First-principles data

With r²SCAN, we obtain for Ti₄Ta₄Fe₁₅Si₉ [#216] a magnetic moment per atom of 0.0 Bohr magnetons per atom.
With r²SCAN, we obtain for Bi₂WO₆ [#15] a magnetic moment per atom of 0.0 Bohr magnetons per atom.
With HSE, we obtain for SrGa2H6 [Pa-3] a magnetic moment per atom of 0.0 Bohr magnetons per atom.
Calculations on MnP-type NiSi [#62] with r²SCAN yield a magnetic moment per atom of 0.0 Bohr magnetons per atom.
With r²SCAN, we obtain for Na₂Cd₁₁ [#200] a magnetic moment per atom of 0.0 Bohr magnetons per atom.
Calculations on Y2BiTe3 [P-4m2] with r²SCAN+rVV10 yield a magnetic moment per atom of 0.0 Bohr magnetons per atom.
Calculations on RaNiO(O₂) [#36] with r²SCAN+U yield a magnetic moment per atom of 0.0 Bohr magnetons per atom.
With r²SCAN+U, we obtain for CuBe₂CoO₄ [#160] a magnetic moment per atom of 0.0 Bohr magnetons per atom.